Computed values

RPBE//r2SCAN+rVV10 run on clean Ru(0001), reaction Ru(PhEt)(Et-chd) → Ru(PhEt)* + Et-chd* (Ru(PhEt)(Et-chd) = (1-ethyl-1,4-cyclohexadiene)(ethylbenzene)ruthenium), 1.01 nm² of surface per supercell (remark: r2SCAN+rVV10 missed its lab check on barriers; a higher saddle may lie on the way) finished: transition-state energy (relative to the separated reactants) = 0.76 eV
HSE06-D3(BJ)//r2SCAN+rVV10 run on amorphous SiO2 with 4.1 OH/nm², reaction O-[C4H12NSi]* + Ru(dmpd)2 → O-Ru(dmpd)* + [C4H12NSi]dmpd (Ru(dmpd)2 = bis(2,4-dimethylpentadienyl)ruthenium) at a full inhibitor layer of bis(dimethylamino)dimethylsilane (bound by SiMe2(NMe2)2 + H* → SiC4H12N* + C2H7N; 2.1 per nm²), less one molecule per cell,, 1.45 nm² of surface per supercell (remark: not checked against measurements; from a constrained structure, not a true saddle; one patch of a glass that a learned potential made; the reference layer relaxed to a lower form; the slab has a lower form) finished: transition-state energy (relative to the separated reactants) = 4.03 eV, activation barrier (from the adsorbed state) = 4.89 eV